Calculated properties

compound	space group	theory	mean atomic volume [A^3/atom]
Ta₂NbSi₆	C222	CHGNet 0.3.0 (machine-learned potential)	14.7